Calculations on In2BP3 [I-4m2] with PBE (remark: without LO-TO splitting) yield a top zone-centre optical mode of 596 cm-1. Calculations on fluorite-type PtGa2 [Fm-3m] (-1% biaxial strain in the (110) plane) with PBE yield a D(E) averaged from about 0.2 eV below to about 0.2 eV above EF of 0.418 states/eV per atom, an avg. Fermi velocity vF of 9.759 10⁵ m/s and an average in-plane stress (tensile positive) of -1.820 GPa. Calculations on BaHI [P4/nmm] with PBEsol (remark: without LO-TO splitting) yield a top zone-centre optical mode of 800 cm-1. Calculations on zinc-blende CdS (at 2 GPa) with PBEsol yield a lattice thermal conductivity (κxx + κyy + κzz)/3 at 300 K of 12.21 W m-1 K-1 and an orientation-averaged phonon thermal conductivity at 300 K for isotopically pure material of 12.80 W m-1 K-1. Experiment gives CdS (P63mc) at ambient pressure a thermal conductivity of 15.9 W/(m K) (287 K).